Computed values

HSE06 with spin–orbit coupling predicts that holes in ZnAlAsS (space group R3m) has a S (900 K, doping 1e+18 cm⁻³) of 632 uV/K, a S (900 K, doping 1e+19 cm⁻³) of 436 uV/K, a S (900 K, doping 1e+20 cm⁻³) of 253 uV/K and a S (900 K, doping 1e+21 cm⁻³) of 108 uV/K.

r2SCAN with spin–orbit coupling gives p-type transport in Cd₂YbSb₂ (space group P-3m1) (remark: The undoped crystal's own electrons and holes change the coefficient by 10 μV/K or more up to 10²¹ per cm³ at 300 K, up to 10²¹ at 600 K and up to 10²¹ at 900 K, and the second set's often at heavier doping and lower temperature too. Those values, of which some even have their sign reversed, hang on the overlap, and on giving electrons and holes the same relaxation time. r2SCAN can close a real gap) a S (900 K, doping 1e+18 cm⁻³) of -76 uV/K, a S (900 K, doping 1e+19 cm⁻³) of -77 uV/K, a S (900 K, doping 1e+20 cm⁻³) of -77 uV/K and a S (900 K, doping 1e+21 cm⁻³) of -85 uV/K.

HSE06 predicts that holes in NaTbSe2 (space group R-3m) has a S (900 K, doping 1e+18 cm⁻³) of 730 uV/K, a S (900 K, doping 1e+19 cm⁻³) of 532 uV/K, a S (900 K, doping 1e+20 cm⁻³) of 337 uV/K and a S (900 K, doping 1e+21 cm⁻³) of 156 uV/K.

r2SCAN with spin–orbit coupling gives p-type transport in ordered Hg₀.₂Cd₀.₈S (space group R3m) (remark: The undoped crystal's own electrons and holes change the coefficient by 10 μV/K or more up to 10¹⁸ per cm³ at 900 K, and the second set's often at heavier doping and lower temperature too. Those values hang on the gap, and on giving electrons and holes the same relaxation time. r2SCAN usually makes a gap too narrow. HSE06 gives these bands a gap of 1.54 eV) a S (900 K, doping 1e+18 cm⁻³) of 568 uV/K, a S (900 K, doping 1e+19 cm⁻³) of 474 uV/K, a S (900 K, doping 1e+20 cm⁻³) of 279 uV/K and a S (900 K, doping 1e+21 cm⁻³) of 113 uV/K.

HSE06 with spin–orbit coupling predicts that p-type transport in Al₁₀PtBa₃O₂₀ (space group C2/m) has a S (900 K, doping 1e+18 cm⁻³) of 711 uV/K, a S (900 K, doping 1e+19 cm⁻³) of 512 uV/K, a S (900 K, doping 1e+20 cm⁻³) of 312 uV/K and a S (900 K, doping 1e+21 cm⁻³) of 94 uV/K.

r2SCAN with spin–orbit coupling gives electrons in Ba2La3Si3O12F (space group P63/m) (remark: The electrons are so heavy that they may hop rather than move in bands, which the calculation assumes) a S (900 K, doping 1e+18 cm⁻³) of -937 uV/K, a S (900 K, doping 1e+19 cm⁻³) of -738 uV/K, a S (900 K, doping 1e+20 cm⁻³) of -540 uV/K and a S (900 K, doping 1e+21 cm⁻³) of -341 uV/K.

r2SCAN with spin–orbit coupling predicts that p-type transport in SnNa₂O₃ (space group C2/c) (remark: The holes are so heavy that they may hop rather than move in bands, which the calculation assumes) has a S (900 K, doping 1e+18 cm⁻³) of 973 uV/K, a S (900 K, doping 1e+19 cm⁻³) of 775 uV/K, a S (900 K, doping 1e+20 cm⁻³) of 576 uV/K and a S (900 K, doping 1e+21 cm⁻³) of 378 uV/K.

HSE06 with spin–orbit coupling predicts that CB electrons in V₂HfO₇ (space group Pa-3) has a S (900 K, doping 1e+18 cm⁻³) of -722 uV/K, a S (900 K, doping 1e+19 cm⁻³) of -523 uV/K, a S (900 K, doping 1e+20 cm⁻³) of -327 uV/K and a S (900 K, doping 1e+21 cm⁻³) of -142 uV/K.

r2SCAN with spin–orbit coupling gives CB electrons in YTlS₂ (space group R-3m) a S (900 K, doping 1e+18 cm⁻³) of -751 uV/K, a S (900 K, doping 1e+19 cm⁻³) of -553 uV/K, a S (900 K, doping 1e+20 cm⁻³) of -356 uV/K and a S (900 K, doping 1e+21 cm⁻³) of -172 uV/K.

r2SCAN with spin–orbit coupling gives p-type transport in HoRbSe₂ (space group R-3m) a S (900 K, doping 1e+18 cm⁻³) of 626 uV/K, a S (900 K, doping 1e+19 cm⁻³) of 429 uV/K, a S (900 K, doping 1e+20 cm⁻³) of 241 uV/K and a S (900 K, doping 1e+21 cm⁻³) of 104 uV/K.

r2SCAN with spin–orbit coupling gives electrons in TiSn4O10 (space group P-1) a S (900 K, doping 1e+18 cm⁻³) of -725 uV/K, a S (900 K, doping 1e+19 cm⁻³) of -527 uV/K, a S (900 K, doping 1e+20 cm⁻³) of -329 uV/K and a S (900 K, doping 1e+21 cm⁻³) of -136 uV/K.

HSE06 with spin–orbit coupling gives CB electrons in HfBa₂S₄ (space group I4/mmm) a S (900 K, doping 1e+18 cm⁻³) of -544 uV/K, a S (900 K, doping 1e+19 cm⁻³) of -346 uV/K and a S (900 K, doping 1e+20 cm⁻³) of -150 uV/K.